Computed values

Within r²SCAN, LaCuOTe [P4/nmm] (remark: without LO-TO splitting) is found to have a top zone-centre optical mode of 409 cm-1. LiAuH2 [R-3m] (-1% uniaxial strain along [11-20]) was studied in vdW-DF2 (remark: without LO-TO splitting), where its top zone-centre optical mode equals 1908 cm-1. Within SevenNet-0 (machine-learned potential), BaIrRhO6 [P312] (+0.5% uniaxial strain along [0001]) (remark: without LO-TO splitting) is found to have a top zone-centre optical mode of 591 cm-1. Within rVV10, TiPt2Se4Te2 [P-3m1] (-2% uniaxial strain along [11-20]) (remark: without LO-TO splitting) is found to have a top zone-centre optical mode of 254 cm-1. MoWAl [Cmcm] was studied in HSE06 (remark: without LO-TO splitting), where its top zone-centre optical mode equals 361 cm-1. Within r²SCAN, NbCu2 [I4/mmm] (on the lattice of NbPt2) (remark: without LO-TO splitting) is found to have a top zone-centre optical mode of 184 cm-1. Sb2O5 [C2/c] was studied in MACE-MPA-0 (machine-learned potential) (remark: without LO-TO splitting), where its top zone-centre optical mode equals 819 cm-1. Within PET-OMAD-S (machine-learned potential), In5As3Sb2 [R3m] (remark: without LO-TO splitting) is found to have a top zone-centre optical mode of 212 cm-1. Heusler ScCo2Sn was studied in r²SCAN (remark: without LO-TO splitting), where its top zone-centre optical mode equals 264 cm-1. BeZnGe2As4 [I-4] (+4.5% shear strain between [100] and [001]) was studied in HSE06 (remark: without LO-TO splitting), where its top zone-centre optical mode equals 526 cm-1. Within r²SCAN, ordered Mg0.5Cd0.5Cu2O3 [Pmm2] (remark: without LO-TO splitting) is found to have a top zone-centre optical mode of 575 cm-1. Within PBEsol, Hg2SiTe4 [I-42m] (remark: without LO-TO splitting) is found to have a top zone-centre optical mode of 354 cm-1. Within r²SCAN, ordered In0.6Ga0.4P0.4Sb0.6 [R3m] (on the lattice of In3Al2P2Sb3) (remark: doubtful: differences from other cells or methods may come from unequal k-meshes, smearings or other settings; without LO-TO splitting) is found to have a top zone-centre optical mode of 346 cm-1. hexagonal WC (+4.5% shear strain between [0001] and [11-20]) was studied in MACE-MPA-0 (machine-learned potential) (remark: without LO-TO splitting), where its top zone-centre optical mode equals 633 cm-1. RbNaZnS2 [C2/c] (on the lattice of CsNaZnS2) was studied in r²SCAN (remark: without LO-TO splitting), where its top zone-centre optical mode equals 316 cm-1. Within HSE06, IrAg7 [Fm-3m] (remark: without LO-TO splitting) is found to have a top zone-centre optical mode of 179 cm-1. VCo2Zn [P4/mmm] (+4.5% shear strain between [110] and [001]) was studied in LDA (remark: without LO-TO splitting), where its top zone-centre optical mode equals 300 cm-1. Within r²SCAN, In4Al3PAs6 [R3m] (remark: without LO-TO splitting) is found to have a top zone-centre optical mode of 388 cm-1. Within PBEsol, K2PtAs2 [Cmcm] (on the lattice of K2PtP2) (remark: without LO-TO splitting) is found to have a top zone-centre optical mode of 280 cm-1. Sr4AgAs [P2/m] (on the lattice of Ba4AgAs) was studied in HSE06+D3(BJ) (remark: without LO-TO splitting), where its top zone-centre optical mode equals 133 cm-1. Hg5Zn2Se7 [I-4m2] was studied in PBEsol (remark: without LO-TO splitting), where its top zone-centre optical mode equals 203 cm-1. Ca6S5Se [C2/m] (-2% uniaxial strain along [100]) was studied in PBEsol (remark: without LO-TO splitting), where its top zone-centre optical mode equals 278 cm-1. Within r²SCAN, K2TlInI4 [P2/m] (remark: without LO-TO splitting) is found to have a top zone-centre optical mode of 115 cm-1. beta-HfMo2O8 [C2/c] (-1% biaxial strain in the (001) plane) was studied in r²SCAN (remark: without LO-TO splitting), where its top zone-centre optical mode equals 1026 cm-1. Within SevenNet-0 (machine-learned potential), TiTa2C2 [Immm] (remark: without LO-TO splitting) is found to have a top zone-centre optical mode of 610 cm-1. YPtSn [P6_3mc] was studied in PBEsol (remark: without LO-TO splitting), where its top zone-centre optical mode equals 187 cm-1. Cu2HgSiSe4 [I-42m] was studied in PBEsol+D3(BJ) (remark: without LO-TO splitting), where its top zone-centre optical mode equals 418 cm-1. Within HISS, MgBiO3 [R-3] (-1% biaxial strain in the (10-10) plane) (remark: without LO-TO splitting) is found to have a top zone-centre optical mode of 683 cm-1. Within SevenNet-l3i5 (machine-learned potential), Ta5W [P-3m1] (remark: without LO-TO splitting) is found to have a top zone-centre optical mode of 181 cm-1. K3Ta2BiO9 [P-3m1] (+1.5% biaxial strain in the (0001) plane) was studied in r²SCAN (remark: without LO-TO splitting), where its top zone-centre optical mode equals 856 cm-1. Within PET-OMat-S (machine-learned potential), In2Al2P3Sb [R3m] (remark: without LO-TO splitting) is found to have a top zone-centre optical mode of 418 cm-1. CaZrN2 [R-3m] (at 8 GPa) was studied in WC (remark: without LO-TO splitting), where its top zone-centre optical mode equals 632 cm-1.